Crystal & Symmetry & Case & Theory & Remark & Result \\
\hline
Nb3Al & P4/mmm, no. 123 & under +3% shear between [110] and [001] & PBEsol+DMFT & - & maximum PM-phase persistent d-shell moment 0.077 Bohr magnetons; highest instantaneous on-site magnetic moment of the d electrons 1.753 Bohr magnetons; mass enhancement factor 1.102 \\
BaSrMnZn2As2O2 & I4mm, no. 107 & under biaxial strain of +1% in the (001) plane & PBEsol+DMFT & - & maximum PM-phase persistent d-shell moment 4.670 Bohr magnetons; highest instantaneous on-site magnetic moment of the d electrons 4.702 Bohr magnetons \\
Mo3Co3Cu & R3m, no. 160 & - & PBEsol+DMFT & - & maximum PM-phase persistent d-shell moment 0.435 Bohr magnetons; highest instantaneous on-site magnetic moment of the d electrons 1.756 Bohr magnetons; mass enhancement factor 1.563 \\
Ti6InSn & Pmm2, no. 25 & - & PBEsol+DMFT & - & maximum PM-phase persistent d-shell moment 0.259 Bohr magnetons; highest instantaneous on-site magnetic moment of the d electrons 1.693 Bohr magnetons; mass enhancement factor 1.287 \\
Mn2SnPb3 & Fmm2, no. 42 & - & PBEsol+DMFT & - & maximum PM-phase persistent d-shell moment 3.163 Bohr magnetons; highest instantaneous on-site magnetic moment of the d electrons 3.393 Bohr magnetons \\
Mn2Ti3GaS8 & R-3m, no. 166 & - & PBEsol+DMFT & not the ground state & maximum PM-phase persistent d-shell moment 4.275 Bohr magnetons; highest instantaneous on-site magnetic moment of the d electrons 4.346 Bohr magnetons \\
NbIr2 & P6/mmm, no. 191 & - & PBEsol+DMFT & - & maximum PM-phase persistent d-shell moment 0.098 Bohr magnetons; highest instantaneous on-site magnetic moment of the d electrons 1.729 Bohr magnetons; mass enhancement factor 1.044 \\
MnFe8Pt2Pd & Amm2 & - & PBEsol+DMFT & not the ground state & maximum PM-phase persistent d-shell moment 3.616 Bohr magnetons; highest instantaneous on-site magnetic moment of the d electrons 3.770 Bohr magnetons \\
Ti2CrCoPt2Al2 & F222, no. 22 & - & PBEsol+DMFT & - & maximum PM-phase persistent d-shell moment 0.505 Bohr magnetons; highest instantaneous on-site magnetic moment of the d electrons 1.882 Bohr magnetons; mass enhancement factor 1.493 \\
AuCoS2 & C2/c, no. 15 & - & PBEsol+DMFT & - & maximum PM-phase persistent d-shell moment 0.028 Bohr magnetons; highest instantaneous on-site magnetic moment of the d electrons 1.275 Bohr magnetons; mass enhancement factor 1.152 \\
IrCo2Pt2 & P4/n & on the lattice of IrCo2Ni2 & PBEsol+DMFT & - & maximum PM-phase persistent d-shell moment 0.437 Bohr magnetons; highest instantaneous on-site magnetic moment of the d electrons 1.520 Bohr magnetons; mass enhancement factor 1.458 \\
La2MnRu3As4 & P-4m2, no. 115 & fixed La2MnCo3As4 cell & PBEsol+DMFT & - & maximum PM-phase persistent d-shell moment 3.051 Bohr magnetons; highest instantaneous on-site magnetic moment of the d electrons 3.328 Bohr magnetons \\
1T-NbTe2 & - & - & PBEsol+DMFT & - & maximum PM-phase persistent d-shell moment 0.224 Bohr magnetons; highest instantaneous on-site magnetic moment of the d electrons 1.774 Bohr magnetons; mass enhancement factor 1.155 \\
SrFeAlSe4 & P4/nbm, no. 125 & - & PBEsol+DMFT & - & maximum PM-phase persistent d-shell moment 3.276 Bohr magnetons; highest instantaneous on-site magnetic moment of the d electrons 3.376 Bohr magnetons \\
Sc3HfCo4 & Pmmm, no. 47 & under biaxial strain of +0.75% in the (001) plane & PBEsol+DMFT & - & maximum PM-phase persistent d-shell moment 0.287 Bohr magnetons; highest instantaneous on-site magnetic moment of the d electrons 1.429 Bohr magnetons; mass enhancement factor 1.517 \\
FePt3Ni12 & P4/mmm, no. 123 & under 6 GPa pressure & PBEsol+DMFT & - & maximum PM-phase persistent d-shell moment 2.534 Bohr magnetons; highest instantaneous on-site magnetic moment of the d electrons 2.752 Bohr magnetons \\
Cr2AsTe6 & P-31m, no. 162 & - & PBEsol+DMFT & - & maximum PM-phase persistent d-shell moment 2.993 Bohr magnetons; highest instantaneous on-site magnetic moment of the d electrons 3.291 Bohr magnetons \\
Cr3Ge5Se2Te6 & Cm, no. 8 & - & PBEsol+DMFT & - & maximum PM-phase persistent d-shell moment 4.141 Bohr magnetons; highest instantaneous on-site magnetic moment of the d electrons 4.252 Bohr magnetons \\
MnPd5 & Cmmm & - & PBEsol+DMFT & - & maximum PM-phase persistent d-shell moment 4.094 Bohr magnetons; highest instantaneous on-site magnetic moment of the d electrons 4.174 Bohr magnetons \\
In2Ti2O7 & C2/m, no. 12 & - & PBEsol+DMFT & - & maximum PM-phase persistent d-shell moment 0.010 Bohr magnetons; highest instantaneous on-site magnetic moment of the d electrons 1.195 Bohr magnetons \\
Fe4PtMn4 & I4/mmm, no. 139 & - & PBEsol+DMFT & - & maximum PM-phase persistent d-shell moment 3.562 Bohr magnetons; highest instantaneous on-site magnetic moment of the d electrons 3.726 Bohr magnetons \\
Ba2La2CuAgO8 & Amm2, no. 38 & - & PBEsol+DMFT & - & maximum PM-phase persistent d-shell moment 0.008 Bohr magnetons; highest instantaneous on-site magnetic moment of the d electrons 0.420 Bohr magnetons \\
V2MoCrN4 & P-6m2, no. 187 & - & PBEsol+DMFT & - & maximum PM-phase persistent d-shell moment 0.317 Bohr magnetons; highest instantaneous on-site magnetic moment of the d electrons 1.915 Bohr magnetons; mass enhancement factor 1.355 \\
TaPd & P4/nmm, no. 129 & under biaxial strain of +1.5% in the (001) plane & PBEsol+DMFT & - & maximum PM-phase persistent d-shell moment 0.003 Bohr magnetons; highest instantaneous on-site magnetic moment of the d electrons 0.821 Bohr magnetons; mass enhancement factor 1.009 \\